Simulation summary

SnS (#11) by M06-SX => electron effective mass 0.22 electron masses; vs experiment: SnS (Pnma): electron mass 0.45 m_e (density-of-states, approximate)
Ti4O5 (I4/m), +2% biaxial strain in the (001) plane by HSE12s => calculated band gap 0.00 eV